With HSE06 on r2SCAN geometries, we obtain for an O atom (neighbours Ga at 1.82 Å (which has 4 O), Zn at 1.99 Å (5 O), In at 2.09 Å (5 O); 2.48 Å from the defect) at an O vacancy holding one H (charge +1; as H on metal; the missing O was bonded to 1 In and 2 Ga; nearest metals Ga at 1.7 Å, In at 2.2 Å, Ga at 2.5 Å, Zn at 3.0 Å and Ga at 3.5 Å) in amorphous InGaZnO4 of low density (5.53 g/cm³) (remark: such values missed their lab check; a learned potential made the glass) a quadrupole coupling C_Q of ¹⁷O of 5.71 MHz and a field-gradient asymmetry η of 0.50.